## Zr4Zn2S [C2/m]
PET-OMat-S (machine-learned potential) results
Voigt–Reuss–Hill shear modulus: 51.93 GPa
Hill-averaged Young's modulus: 134.2 GPa
Poisson's ratio from the Hill-averaged bulk and shear moduli: 0.292
polycrystalline longitudinal sound velocity: 5.258 km/s
S-wave velocity of the polycrystalline material: 2.852 km/s
Debye temperature from elastic constants: 351.3 K

## Nb₂YB₆, (10-10) film, film thickness ca. 14 Å, Miller–Bravais indices {11-20} in the hexagonal parent, Cr substitution at the outermost Nb positions
DFT-HSE06 results
remark: doubtful
work function: 5.49 eV